Relaxed structures from a DFT study of interstitial C near the interface of nitrided SiO2 on the polar faces of 4H-SiC

They can include metastable forms and reference structures, such as a clean host or a free molecule. Learned potentials proposed many of the starting structures, and made any amorphous part.

A periodic cell (C167H6N26O124Si244), relaxed in HSE06:
567
Lattice="10.6704 11.089 0 -11.524 11.089 0 -0.4669 -0.38 26.8402" pbc="T T T"
C -3.531 11.786 0.564
C 7.568 11.783 0.563
C 3.296 7.292 0.721
C 0.206 7.944 0.712
C -9.489 13.139 0.75
C 1.608 13.147 0.734
C 2.866 18.374 0.707
C -0.215 19.03 0.699
C -0.96 2.931 0.826
C -4.756 6.513 0.764
C -1.391 14.026 0.822
C -5.175 17.609 0.781
C 1.219 5.055 0.89
N -2.719 8.784 0.915
N 8.379 8.783 0.919
N -5.688 9.563 0.897
N 5.411 9.563 0.899
N -0.549 10.967 0.925
C 0.791 16.145 0.888
N -0.974 22.054 0.927
N -1.844 5.822 1.034
N -8.642 10.245 0.971
N 2.454 10.246 0.969
N -6.513 12.462 0.956
N 4.584 12.462 0.951
N -4.425 14.695 0.997
N 6.675 14.693 0.994
N -7.327 15.369 1.008
N 3.772 15.37 0.999
N -2.272 16.911 1.038
Si -6.067 7.851 1.305
Si 5.034 7.853 1.317
Si -1.049 9.287 1.325
Si -3.991 10.005 1.279
Si 7.109 10.003 1.281
Si -1.791 12.221 1.33
Si 9.308 12.217 1.333
Si -1.473 20.371 1.32
Si -3.048 7.074 1.423
Si 1.996 8.548 1.359
Si -6.954 10.755 1.391
Si 4.143 10.755 1.389
Si -9.942 11.406 1.391
Si 1.154 11.41 1.381
Si -4.838 12.989 1.373
Si 6.26 12.987 1.371
Si -7.759 13.673 1.393
Si 3.338 13.675 1.386
Si 0.342 14.418 1.446
Si 2.523 16.602 1.447
Si -3.471 18.164 1.438
Si 1.57 19.635 1.351
Si 0.771 3.327 1.451
Si -2.316 4.132 1.453
Si 2.95 5.514 1.451
Si -0.156 6.246 1.495
Si -2.745 15.224 1.456
Si -5.678 15.865 1.459
Si 5.42 15.863 1.455
Si -0.584 17.336 1.49
C -6.102 7.771 3.216
C 4.997 7.772 3.224
C -0.97 9.238 3.231
C -3.966 10.029 3.204
C 7.132 10.028 3.206
C -1.838 12.221 3.231
C 9.26 12.219 3.233
C 1.568 19.583 3.246
C -1.394 20.324 3.23
C 0.75 3.331 3.314
C -2.263 4.085 3.317
C 2.885 5.563 3.316
C -0.118 6.285 3.341
C -3.118 7.055 3.295
C 1.994 8.496 3.25
C -6.953 10.731 3.272
C 4.145 10.732 3.271
C -9.943 11.464 3.274
C 1.154 11.467 3.268
C -4.81 12.944 3.261
C 6.287 12.943 3.259
C -7.807 13.678 3.283
C 3.289 13.678 3.277
C 0.322 14.421 3.31
C -2.69 15.175 3.32
C -5.664 15.918 3.322
C 5.433 15.916 3.318
C 2.459 16.651 3.312
C -0.543 17.375 3.338
C -3.54 18.146 3.306
Si 0.302 1.602 3.902
Si 2.457 3.828 3.93
Si -0.547 4.558 3.938
Si -3.538 5.327 3.935
Si 4.586 6.062 3.923
Si 1.593 6.786 3.925
Si -1.407 7.537 3.92
Si -4.398 8.297 3.874
Si 6.702 8.298 3.88
Si -7.386 9.004 3.879
Si 3.711 9.005 3.881
Si 0.723 9.738 3.889
Si -2.258 10.486 3.861
Si 8.841 10.484 3.862
Si -5.246 11.229 3.895
Si 5.853 11.228 3.894
Si -8.234 11.957 3.911
Si 2.862 11.957 3.906
Si -0.125 12.693 3.899
Si -3.115 13.441 3.905
Si 7.983 13.439 3.904
Si -6.094 14.178 3.915
Si 5.003 14.177 3.911
Si 2.029 14.917 3.927
Si -0.974 15.648 3.937
Si -3.964 16.417 3.939
Si 4.159 17.151 3.919
Si 1.167 17.874 3.923
Si -1.83 18.626 3.924
Si 0.298 20.824 3.89
C 0.301 1.606 5.79
C 2.449 3.834 5.81
C -0.548 4.568 5.813
C -3.539 5.324 5.812
C 4.582 6.063 5.806
C 1.589 6.791 5.81
C -1.41 7.537 5.802
C -4.402 8.283 5.779
C 6.696 8.283 5.784
C -7.386 9.003 5.784
C 3.712 9.004 5.784
C 0.727 9.736 5.782
C -2.262 10.48 5.763
C 8.838 10.479 5.765
C -5.248 11.227 5.792
C 5.851 11.227 5.792
C -8.233 11.962 5.801
C 2.864 11.962 5.797
C -0.126 12.696 5.787
C -3.111 13.44 5.795
C 7.986 13.439 5.793
C -6.09 14.183 5.8
C 5.007 14.182 5.797
C 2.022 14.923 5.807
C -0.974 15.658 5.813
C -3.966 16.414 5.816
C 4.155 17.152 5.803
C 1.162 17.88 5.809
C -1.834 18.626 5.807
C 0.301 20.824 5.785
Si 0.737 3.334 6.415
Si -2.264 4.083 6.411
Si 2.878 5.563 6.421
Si -0.128 6.304 6.414
Si -3.119 7.05 6.422
Si -6.102 7.784 6.423
Si 4.996 7.784 6.425
Si 2.008 8.514 6.427
Si -0.98 9.259 6.415
Si -3.969 9.999 6.411
Si 7.13 9.999 6.413
Si -6.955 10.728 6.42
Si 4.143 10.729 6.418
Si -9.941 11.458 6.406
Si 1.155 11.459 6.402
Si -1.834 12.199 6.399
Si 9.264 12.197 6.4
Si -4.816 12.949 6.423
Si 6.282 12.948 6.421
Si -7.795 13.689 6.418
Si 3.302 13.689 6.415
Si 0.31 14.424 6.414
Si -2.69 15.173 6.413
Si -5.67 15.913 6.429
Si 5.426 15.912 6.425
Si 2.451 16.652 6.42
Si -0.553 17.393 6.417
Si -3.544 18.139 6.426
Si 1.582 19.601 6.43
Si -1.405 20.347 6.42
C -1.407 1.105 8.277
C 0.736 3.337 8.294
C -2.27 4.09 8.28
C -5.25 4.822 8.312
C 2.879 5.563 8.297
C -0.134 6.31 8.287
C -3.117 7.047 8.312
C -6.105 7.779 8.312
C 4.993 7.779 8.313
C -9.091 8.513 8.325
C 2.006 8.513 8.322
C -0.979 9.263 8.305
C -3.972 9.996 8.303
C 7.128 9.996 8.305
C -6.958 10.728 8.315
C 4.141 10.729 8.312
C -9.939 11.454 8.284
C 1.157 11.456 8.279
C -1.835 12.194 8.275
C -4.818 12.953 8.311
C 6.28 12.953 8.309
C -7.79 13.693 8.294
C 3.307 13.693 8.291
C 0.31 14.427 8.293
C -2.697 15.18 8.283
C -5.675 15.912 8.315
C 2.452 16.653 8.296
C -0.56 17.4 8.291
C -3.542 18.136 8.317
C -1.404 20.351 8.311
Si -1.005 2.839 8.865
Si -3.966 3.594 8.935
Si 1.164 5.098 8.886
Si -1.83 5.806 8.928
Si -4.826 6.548 8.941
Si 0.291 8.024 8.946
Si -2.686 8.775 8.936
Si -5.677 9.496 8.947
Si 5.421 9.496 8.946
Si -11.64 10.985 8.938
Si -0.543 10.986 8.932
Si -3.538 11.72 8.934
Si 7.56 11.72 8.935
Si -6.526 12.456 8.941
Si 4.571 12.457 8.937
Si -9.488 13.168 8.888
Si 1.609 13.169 8.885
Si -1.432 13.928 8.865
Si -4.393 14.683 8.938
Si -7.378 15.416 8.948
Si 3.717 15.417 8.946
Si 0.737 16.187 8.889
Si -2.256 16.895 8.934
Si -5.251 17.637 8.946
Si -3.111 19.863 8.941
Si -7.809 7.28 8.957
Si 3.289 7.281 8.954
Si -8.667 10.236 8.957
Si 2.431 10.239 8.95
Si -0.135 19.112 8.954
C -1.014 2.838 10.713
C 1.165 5.111 10.744
C -9.478 13.158 10.747
C 1.618 13.159 10.743
C -1.44 13.927 10.712
C 0.738 16.2 10.748
C -3.96 3.601 10.827
C -1.828 5.803 10.826
C -4.825 6.547 10.833
C 0.277 8.022 10.85
C -2.685 8.784 10.826
C -5.685 9.486 10.846
C 5.413 9.486 10.844
C -11.633 10.996 10.841
C -0.536 10.997 10.834
C -3.537 11.725 10.829
C 7.561 11.725 10.83
C -6.532 12.457 10.834
C 4.566 12.459 10.83
C -4.386 14.689 10.83
C -2.253 16.892 10.833
C -5.249 17.636 10.839
C -3.11 19.871 10.833
C -7.819 7.272 10.861
C 3.279 7.273 10.857
C -8.675 10.231 10.866
C 2.423 10.235 10.856
C -7.376 15.419 10.853
C 3.717 15.419 10.851
C -0.149 19.109 10.86
Si 0.731 3.338 11.137
Si 0.304 14.427 11.137
Si -1.389 1.148 11.435
Si -2.233 4.068 11.435
Si -3.11 7.052 11.423
Si -1.816 12.236 11.432
Si -4.826 12.965 11.439
Si 6.273 12.966 11.436
Si -2.659 15.155 11.435
Si -3.534 18.14 11.433
Si -5.237 4.824 11.47
Si 2.845 5.542 11.479
Si -0.125 6.28 11.475
Si -6.114 7.753 11.489
Si 4.985 7.754 11.489
Si -9.114 8.497 11.484
Si 1.983 8.503 11.469
Si -0.982 9.286 11.463
Si -3.98 10.003 11.45
Si 7.118 10.003 11.45
Si -6.959 10.729 11.461
Si 4.139 10.731 11.454
Si -9.935 11.487 11.503
Si 1.162 11.488 11.495
Si -7.82 13.692 11.46
Si 3.276 13.692 11.456
Si -5.66 15.914 11.478
Si 2.416 16.632 11.486
Si -0.549 17.368 11.486
Si -1.407 20.373 11.475
C 0.73 3.335 12.86
C 0.305 14.421 12.86
C -1.372 1.178 13.332
C -3.105 7.064 13.282
C 1.964 8.497 13.348
C -3.992 10.015 13.335
C 7.108 10.014 13.335
C 4.135 10.718 13.341
C -1.799 12.265 13.329
C -4.843 12.978 13.308
C 6.255 12.979 13.303
C -3.527 18.152 13.296
C -2.198 4.059 13.356
C -5.201 4.833 13.379
C 2.823 5.506 13.409
C -0.135 6.26 13.42
C -6.133 7.723 13.409
C 4.965 7.725 13.41
C -9.132 8.487 13.368
C -0.991 9.321 13.368
C -6.963 10.716 13.351
C -7.838 13.707 13.367
C 3.258 13.705 13.363
C -2.622 15.142 13.351
C -5.62 15.925 13.392
C 2.394 16.593 13.422
C -0.558 17.344 13.437
C -1.414 20.406 13.383
C -9.934 11.511 13.491
C 1.162 11.511 13.481
Si 0.357 1.848 13.886
Si -2.693 2.364 13.921
Si 2.208 3.743 13.873
Si -0.375 4.391 13.889
Si -3.449 5.339 13.902
Si -1.428 7.593 13.933
Si -7.417 8.985 13.924
Si 3.68 8.99 13.911
Si -2.299 10.56 13.936
Si 8.8 10.56 13.939
Si -5.272 11.256 13.944
Si 5.826 11.256 13.935
Si -0.071 12.933 13.883
Si -3.12 13.451 13.92
Si 1.781 14.828 13.876
Si -0.802 15.474 13.889
Si -3.86 16.425 13.918
Si -6.551 5.963 14.049
Si 1.564 6.747 14.03
Si -4.402 8.268 13.958
Si 6.697 8.269 13.962
Si 0.709 9.75 14.048
Si -8.191 11.984 14.005
Si 2.905 11.982 13.995
Si -6.106 14.222 13.989
Si 4.99 14.22 13.981
Si -1.848 18.676 13.952
Si 4.546 5.964 14.051
Si -10.38 9.747 14.064
Si 1.136 17.823 14.076
C 0.737 3.309 15.172
C 0.306 14.39 15.173
H -4.389 8.262 15.438
H 6.71 8.265 15.442
O -3.207 5.486 15.518
O -7.613 8.94 15.545
O 3.47 8.957 15.532
O -3.562 16.549 15.529
O -2.713 2.194 15.559
N -1.627 7.805 15.643
O -2.547 10.745 15.572
O 8.545 10.744 15.572
O -7.881 12.066 15.627
O 3.211 12.064 15.618
O -3.134 13.284 15.558
O 4.534 5.671 15.69
N -5.224 11.51 15.686
N 5.87 11.505 15.677
N -6.154 14.2 15.749
N 4.944 14.196 15.743
O 4.119 16.76 15.689
N -2.016 18.87 15.664
N 1.621 6.816 15.793
N 0.717 9.434 15.794
N 0.312 20.515 15.808
N 1.204 17.884 15.853
Si -3.602 11.85 16.185
Si 7.49 11.847 16.182
H 0.726 3.28 16.26
Si -8.967 8.435 16.28
Si 2.113 8.447 16.253
Si -6.468 12.565 16.294
Si 4.628 12.559 16.279
H 0.29 14.361 16.26
Si -2.151 6.344 16.387
Si -2.529 17.413 16.423
O -0.779 5.451 16.568
Si -0.637 8.783 16.675
Si -6.517 15.586 16.735
Si 4.583 15.583 16.728
O -1.16 16.535 16.687
Si -1.04 19.865 16.691
Si 0.574 6.25 17.045
Si 0.186 17.346 17.17
O -4.981 5.173 17.712
O -2.871 6.76 17.742
O 0.003 7.652 17.666
O -5.397 16.272 17.697
O -3.291 17.856 17.747
O -0.395 18.771 17.715
O -8.511 8.418 17.807
O 2.56 8.424 17.781
O -1.306 9.686 17.834
O -3.601 11.956 17.764
O 7.479 11.953 17.761
O 3.496 15.011 17.834
O -1.733 20.787 17.822
O -6.612 12.622 17.91
O 4.48 12.604 17.895
O -7.591 15.024 17.852
O 1.13 5.604 18.428
Si -4.218 6.341 18.52
Si -4.638 17.434 18.516
O 0.729 16.742 18.598
O -5.129 7.667 18.698
O 5.974 7.672 18.689
Si 3.571 13.665 18.746
O 0.262 0.665 18.848
O -0.15 11.742 18.842
Si -7.534 13.676 18.767
O -9.007 13.048 18.929
O 2.095 13.05 18.953
Si -1.082 10.466 19.226
Si -1.514 21.558 19.22
Si -8.638 8.848 19.341
Si 2.455 8.829 19.321
O -5.069 10.332 19.299
O 6.01 10.332 19.303
Si -3.902 11.462 19.262
Si 7.186 11.453 19.258
O -9.052 10.406 19.358
O 2.052 10.391 19.37
Si -9.808 11.825 19.564
Si 1.297 11.812 19.569
Si -5.566 8.837 19.73
Si 5.525 8.831 19.726
O -2.528 10.82 19.773
O 8.556 10.804 19.764
O -3.644 5.799 19.923
Si 0.692 6.308 19.852
O 3.933 8.747 19.949
O -4.08 16.893 19.924
O 1.431 7.77 20.031
O -7.156 8.777 19.968
Si 0.256 17.456 20.018
O -0.931 6.153 20.119
O -4.114 12.799 20.135
O 6.985 12.794 20.131
O -1.379 17.28 20.113
O 1.002 18.916 20.077
O -6.93 13.855 20.247
O 4.187 13.865 20.218
O -0.375 9.814 20.573
O -0.814 20.907 20.567
Si -2.288 5.484 20.744
Si -2.718 16.588 20.743
O -2.172 3.858 20.846
O -2.612 14.961 20.851
O 2.016 4.278 21.041
O -4.89 8.467 21.14
O 6.189 8.463 21.142
O -10.092 11.945 21.167
O 1.01 11.944 21.17
Si -3.186 2.683 21.329
C 1.406 5.304 21.272
Si -3.623 13.783 21.333
O 0.764 16.75 21.39
Si 4.701 13.69 21.736
Si -10.888 10.682 21.829
Si 0.214 10.681 21.838
Si -6.421 13.7 21.769
O -4.993 14.461 21.888
O 6.118 14.465 21.875
O -2.516 6.086 22.218
O -3.473 10.411 22.157
O 7.615 10.4 22.157
O -6.1 12.162 22.191
O 5.028 12.158 22.168
O -2.945 17.197 22.213
O -2.469 1.82 22.498
Si -4.475 9.203 22.497
Si 6.606 9.199 22.499
O -2.894 12.92 22.498
O -0.571 0.067 22.768
O -9.85 9.913 22.809
O 1.26 9.92 22.817
O -0.993 11.161 22.772
O -7.516 14.219 22.825
O 3.572 14.196 22.756
Si -2.553 11.42 23.003
Si 8.541 11.406 23.001
Si 0.874 16.855 22.994
Si 1.319 5.733 23.151
O -5.747 9.81 23.274
O 5.334 9.814 23.272
O -3.733 8.139 23.411
O 7.336 8.137 23.423
Si -3.359 6.586 23.483
O 2.338 6.938 23.492
Si 4.87 11.329 23.548
O 1.419 15.44 23.515
Si -3.774 17.683 23.487
O 1.926 17.986 23.457
Si -6.237 11.314 23.56
O -4.698 5.7 23.677
O -5.092 16.771 23.702
O 1.872 4.393 23.838
O -0.104 6.111 23.795
O -0.504 17.188 23.757
O -7.794 11.265 23.894
O 3.307 11.32 23.869
Si 2.767 14.744 24.032
Si 3.25 3.632 24.148
Si -9.073 10.341 24.171
Si 2.051 10.368 24.166
O -2.905 11.101 24.567
O 8.191 11.084 24.566
O -6.512 7.315 24.691
O 4.605 7.288 24.689
Si -5.802 5.863 24.835
O -2.472 6.525 24.812
Si -8.109 7.508 24.801
Si 3.021 7.539 24.819
O -5.382 11.948 24.804
O 5.725 11.955 24.794
O 3.773 15.77 24.772
O -2.858 17.642 24.796
O 4.29 4.631 24.879
Si 5.339 5.851 24.866
O -8.563 9.03 24.939
O 2.611 9.077 24.936
Si -0.995 6.041 25.145
O -10.019 11.21 25.144
O 1.1 11.23 25.139
O -8.793 13.55 25.137
O 2.225 13.632 25.076
Si -1.385 17.135 25.111
O -0.01 2.184 25.245
O -0.469 13.257 25.236
O -2.794 2.34 25.366
O -3.242 13.445 25.37
O -1.135 4.462 25.506
Si -3.917 11.947 25.526
Si 7.188 11.939 25.524
O -1.551 15.559 25.491
Si 1.453 1.637 25.716
Si 1.008 12.748 25.697
Si -1.784 13.998 25.846
Si -1.342 2.898 25.851
O 2.125 17.786 26.145
O -0.713 18.222 26.147
O -4.992 5.868 26.224
O 2.556 6.737 26.155
O -0.313 7.137 26.163
O -5.36 17.008 26.244
H 0.793 4.68 26.64
H 0.364 15.771 26.639
